With r²SCAN, we obtain for Mn3Fe7B10 (Pccn) an average volume per atom of 8.4 Å^3/atom.

With r²SCAN+U, we obtain for Ti7Cl16 (P21/c) a D_calc of 2.68 g/cm^3 and a decomposition energy (negative if stable) of 13 meV/atom. In experiments on Ti7Cl16 (orthorhombic, Pnnm), the density is 2.96 g/cm³ (single crystal).

With r²SCAN, we obtain for the (012) surface plane of Sc2B3C (Pmma) a work function Φ of 3.78 eV.

Calculations on BaRh6SiAs3 (P-6m2) with r²SCAN yield a shear modulus of 72 GPa and a modulus of elasticity of 190 GPa.